Computed values

Ba₁₀CuB₅N₁₂ (No. 12) by r²SCAN+rVV10 → density 5.05 g/cm3, decomposition energy ΔE_d (compound minus competing phases) 22 meV atom⁻¹, atomisation energy per atom 5.24 eV/atom
K₂Mo₃O₁₀ (potassium trimolybdate) (No. 62) by r2SCAN meta-GGA → density 3.88 g/cm3, decomposition energy ΔE_d (compound minus competing phases) 20 meV atom⁻¹, atomisation energy per atom 5.33 eV/atom; vs experiment: K2Mo3O10 (C2/c): density = 3.64 g/cm³ (single crystal, X-ray density, X-ray diffraction)
Ga₃₃O₄₇ (No. 6) by r2SCAN meta-GGA → density 5.82 g/cm3, decomposition energy ΔE_d (compound minus competing phases) 28 meV atom⁻¹
ordered Rb₀.₅Li₀.₅O (No. 12) by r2SCAN meta-GGA → density 3.65 g/cm3, atomisation energy per atom 3.36 eV/atom
Ca₃MoO₆ (No. 14) by r2SCAN meta-GGA → density 4.06 g/cm3, decomposition energy ΔE_d (compound minus competing phases) 8 meV atom⁻¹, atomisation energy per atom 5.83 eV/atom
La₉C₅₆ (No. 12) by GGA-PBEsol → density 4.05 g/cm3, decomposition energy ΔE_d (compound minus competing phases) 25 meV atom⁻¹, density of states at the Fermi level 0.25 per eV per atom
Mg₈Mo₁₆O₃₁N (No. 1) by r²SCAN+U → density 5.49 g/cm3, decomposition energy ΔE_d (compound minus competing phases) 14 meV atom⁻¹
La₃Al₅O₁₂ garnet by r2SCAN meta-GGA → density 5.18 g/cm3, decomposition energy ΔE_d (compound minus competing phases) 70 meV atom⁻¹, atomisation energy per atom 6.66 eV/atom
Ge2Sb2Se5 (P-3m1) by r²SCAN+D4 → density 5.78 g/cm3, decomposition energy ΔE_d (compound minus competing phases) 45 meV atom⁻¹
Cs₄NiPtAs₄ (No. 12) by r2SCAN meta-GGA → density 5.41 g/cm3, decomposition energy ΔE_d (compound minus competing phases) -3 meV atom⁻¹, atomisation energy per atom 3.06 eV/atom
NiCuGa3 (P3m1) by r2SCAN meta-GGA → density 7.79 g/cm3, decomposition energy ΔE_d (compound minus competing phases) 2 meV atom⁻¹, atomisation energy per atom 3.68 eV/atom, density of states at the Fermi level 0.19 per eV per atom
Ni₄As₃P₂ (No. 187) by r2SCAN meta-GGA → density 6.71 g/cm3, decomposition energy ΔE_d (compound minus competing phases) 102 meV atom⁻¹, atomisation energy per atom 4.07 eV/atom, density of states at the Fermi level 0.44 per eV per atom
C₁₇H₂₃ (No. 147) by r²SCAN+rVV10 → density 1.11 g/cm3, decomposition energy ΔE_d (compound minus competing phases) 27 meV atom⁻¹, atomisation energy per atom 4.78 eV/atom
NaGaSi₂O₆ (No. 88) by r2SCAN meta-GGA → density 2.97 g/cm3, decomposition energy ΔE_d (compound minus competing phases) 42 meV atom⁻¹, atomisation energy per atom 5.68 eV/atom
NaTi₉Ta₃C₈O₆ (No. 157) by r2SCAN meta-GGA → density 6.14 g/cm3, atomisation energy per atom 7.07 eV/atom, density of states at the Fermi level 0.199 per eV per atom
NaSr₂Zr₂Zn₈ (No. 160) by r²SCAN+rVV10 → density 5.11 g/cm3, decomposition energy ΔE_d (compound minus competing phases) 51 meV atom⁻¹, atomisation energy per atom 2.60 eV/atom, density of states at the Fermi level 0.40 per eV per atom
BeMo₂O₄ (No. 62) by r²SCAN+U → density 5.81 g/cm3, decomposition energy ΔE_d (compound minus competing phases) -1 meV atom⁻¹
ordered Ge₀.₇₅Si₀.₂₅O₂ (No. 12) by r2SCAN meta-GGA → density 5.81 g/cm3, decomposition energy ΔE_d (compound minus competing phases) 50 meV atom⁻¹, atomisation energy per atom 5.32 eV/atom
NaLi₅MgTe₄ (No. 63) by r²SCAN+rVV10 → density 3.38 g/cm3, decomposition energy ΔE_d (compound minus competing phases) 43 meV atom⁻¹, atomisation energy per atom 3.02 eV/atom
HfTe₂ (hafnium ditelluride) (No. 186) by r²SCAN+D4 → density 7.50 g/cm3, decomposition energy ΔE_d (compound minus competing phases) 5 meV atom⁻¹, density of states at the Fermi level 0.10 per eV per atom
CuSc₃O₆ (No. 2) by r2SCAN meta-GGA → density 4.28 g/cm3, decomposition energy ΔE_d (compound minus competing phases) 82 meV atom⁻¹, atomisation energy per atom 6.27 eV/atom
ordered Li₂SrGe₀.₈Si₀.₂O₄ (No. 5) by r2SCAN meta-GGA → density 4.03 g/cm3, decomposition energy ΔE_d (compound minus competing phases) 3 meV atom⁻¹, atomisation energy per atom 5.07 eV/atom
Ca2MoTeO8 (P2) by r2SCAN meta-GGA → density 4.63 g/cm3, decomposition energy ΔE_d (compound minus competing phases) 46 meV atom⁻¹, atomisation energy per atom 5.21 eV/atom
CsLa2PS2 (P63/mmc) by r²SCAN+rVV10 → density 4.56 g/cm3, decomposition energy ΔE_d (compound minus competing phases) 3 meV atom⁻¹, atomisation energy per atom 5.22 eV/atom
SrCaInTaO₆ (No. 7) by r2SCAN meta-GGA → density 6.65 g/cm3, decomposition energy ΔE_d (compound minus competing phases) 9 meV atom⁻¹, atomisation energy per atom 6.10 eV/atom
AlSiC2 (P-3m1) by r2SCAN meta-GGA → density 3.10 g/cm3, decomposition energy ΔE_d (compound minus competing phases) 229 meV atom⁻¹, atomisation energy per atom 5.89 eV/atom
Na₂Ba₇Si₂S₇ (No. 11) by r2SCAN meta-GGA → density 3.71 g/cm3, atomisation energy per atom 4.44 eV/atom
Nd₃Ru₄Ge₁₃ (No. 223) by r2SCAN meta-GGA → density 7.87 g/cm3, decomposition energy ΔE_d (compound minus competing phases) 80 meV atom⁻¹, density of states at the Fermi level 0.39 per eV per atom
MgAl3SnN5 (I-4) by r2SCAN meta-GGA → density 4.18 g/cm3, decomposition energy ΔE_d (compound minus competing phases) 89 meV atom⁻¹, atomisation energy per atom 5.06 eV/atom
ordered HfPtSn₀.₅Ge₀.₅ (No. 31) by r²SCAN+rVV10 → density 14.46 g/cm3, decomposition energy ΔE_d (compound minus competing phases) 250 meV atom⁻¹, atomisation energy per atom 6.35 eV/atom, density of states at the Fermi level 0.05 per eV per atom
Sc4N3Br (R-3m) by r2SCAN meta-GGA → density 4.55 g/cm3, decomposition energy ΔE_d (compound minus competing phases) 119 meV atom⁻¹, atomisation energy per atom 5.84 eV/atom, density of states at the Fermi level 0.42 per eV per atom
Bi₂In₁₁Se₁₆ (No. 166) by r²SCAN+rVV10 → density 6.04 g/cm3, decomposition energy ΔE_d (compound minus competing phases) 70 meV atom⁻¹, atomisation energy per atom 3.23 eV/atom, density of states at the Fermi level 0.30 per eV per atom